{"compound": "bare, unpassivated (101) surface of the anatase polymorph of TiO2", "system": "C atom (bonded to H and 2 C, and to Ti of the surface) of intact adsorbed pyrrole, surface coverage 0.86 nm⁻²", "method": "HSE06 ΔSCF on r2SCAN+rVV10 geometries", "remark": "not checked against measurements", "core-level C 1s binding-energy shift (relative to C bonded to H and 2 C in gaseous pyrrole) [eV]": -0.31}
{"compound": "dehydrated amorphous SiO2 with strained, exposed Si sites and 1.4 free OH/nm²", "system": "C atom (bonded to 3 H and C; one of 6 alike) of intact adsorbed SiH2(NHtBu)2, surface coverage 0.69 nm⁻²", "method": "r2SCAN ΔSCF on r2SCAN+rVV10 geometries", "remark": "not checked against measurements; one small patch, and a learned potential made the glass; the surface is metastable, as it has a lower form", "core-level C 1s binding-energy shift (relative to C bonded to 3 H and C in gaseous SiH2(NHtBu)2) [eV]": 0.67, "initial-state part of the C 1s shift (relative to C bonded to 3 H and C in gaseous SiH2(NHtBu)2) [eV]": 1.39, "final-state (screening) part of the C 1s shift (relative to C bonded to 3 H and C in gaseous SiH2(NHtBu)2) [eV]": -0.72}
{"compound": "monoclinic ZrO2", "space_group": "P2_1/c", "system": "complex formed by C incorporated on the O sublattice and Cl incorporated on the O sublattice, charge +3, on the O site with 3 Zr at 2.05 to 2.16 Å, atom: C with 2 O at 1.44 to 1.53 Å and 5 Zr at 2.44 to 2.83 Å, part of the defect", "method": "r2SCAN ΔSCF", "remark": "such values missed their lab check; less sure, as charge may have moved towards the hole", "C 1s core-level binding energy shift relative to interstitial C in charge state +4 [eV]": -6.11, "final-state contribution to the C 1s core-level shift relative to interstitial C in charge state +4 [eV]": -1.39}
{"compound": "hydroxyl-covered monoclinic HfO2(-111) with OH densities of 2.3 nm⁻² (terminal) and 2.3 nm⁻² (bridging)", "system": "C atom (in C2H6Al; bonded to 3 H and Al, and to Hf of the surface) of the adsorbed product of the step O-H* + AlMe3 → O-AlMe2* + CH4, surface coverage 0.76 nm⁻²", "method": "PBEsol ΔSCF on r2SCAN+rVV10 geometries", "remark": "not checked against measurements; the product may have lower forms", "C 1s CLS (reference: C bonded to 3 H and Al in TMAl gas) [eV]": -0.83}
{"compound": "gaseous acetic acid (AcOH)", "system": "C atom (bonded to 2 O and C), molecule in vacuo", "method": "all-electron r2SCAN ΔSCF on r2SCAN+rVV10 geometries", "C 1s chemical shift referenced to the carbon atom bonded to 4 H in the free CH4 molecule [eV]": 4.37}
{"compound": "Cl:Si0.5Ge0.5(100)-(2×1) with both atoms of every dimer singly Cl-terminated", "system": "C atom (in C5H5Mg; bonded to H, 2 C and Mg; one of 5 alike) of reacted MgCp2 (turned into C10H10ClMg (with Cl from the slab, on Cl and Si)), surface coverage 0.82 nm⁻²", "method": "PBEsol ΔSCF on r2SCAN+rVV10 geometries", "remark": "not checked against measurements; one random arrangement of the alloy; other products may be lower", "C 1s XPS chemical shift vs. C bonded to H, 2 C and Mg in gaseous Cp2Mg [eV]": -0.66}
{"compound": "bare Cu(111)", "system": "C atom (bonded to 2 H, N and C) of intact adsorbed (3-dimethylaminopropyl)dimethylindium, coverage 1.14 per nm²", "method": "r2SCAN ΔSCF on r2SCAN+rVV10 geometries", "remark": "not checked against measurements; partly dissociated, with a bond stretched by over 18%; at best metastable, as a reacted form is lower", "core-level C 1s binding-energy shift (relative to C bonded to 2 H, N and C in gaseous InMe2(dmp), after adding the adsorbate-free surface's work function) [eV]": -1.23, "initial-state part of the C 1s shift (relative to C bonded to 2 H, N and C in gaseous InMe2(dmp), after adding the adsorbate-free surface's work function) [eV]": 0.72, "final-state (screening) part of the C 1s shift (relative to C bonded to 2 H, N and C in gaseous InMe2(dmp), after adding the adsorbate-free surface's work function) [eV]": -1.95}
{"compound": "Ru(0001) (clean surface)", "system": "C atom (bonded to H and 2 C, and to Ru of the surface; one of 2 alike) of intact adsorbed pyridine, surface coverage 0.99 nm⁻²", "method": "PBEsol ΔSCF on r2SCAN+rVV10 geometries", "remark": "not checked against measurements", "core-level C 1s binding-energy shift (relative to C bonded to H and 2 C in gaseous pyridine, the lower in binding energy of 2 such, after adding the adsorbate-free surface's work function) [eV]": -1.31}